DFT results

crystal  space group  theory  remark  E_mix (ref. K2Pb2S3 and Rb2Pb2S3, both C2/m) [meV atom⁻¹]
RbKPb2S3  Cm, #8  DFT-PBEsol  doubtful: the cell and its end members may not have kept one structure  0.098